Crystal  System  Functional  O-B-O angle [degrees]
gaseous BMe2(OAc)⁺  doublet, cation of: (acetato)dimethylborane  ωB97X-D3(BJ)  86